At the DFT-HSE06 level, oxygen interstitial close to the amorphous ZrO<sub>2</sub>/amorphous Al<sub>2</sub>O<sub>3</sub> interface (charge-dependent bonding (+2: 1 Al + 1 O, -2: 3 Al), 2.7 Å within a-ZrO<sub>2</sub> from interface 1) (remark: one site in one model; a metastable level; includes a wider rearrangement of the stack; the defect moves or rebonds away from this site; not converged with the cell's size; its depth differs with its charge; this method missed its lab check) shows a transition level above valence band of amorphous ZrO2 (0/-1) of 2.12 eV, a transition level below conduction band of amorphous ZrO2 (0/-1) of 2.94 eV, a transition level above valence band of amorphous Al2O3 (0/-1) of 2.17 eV and a transition level below conduction band of amorphous Al2O3 (0/-1) of 3.27 eV.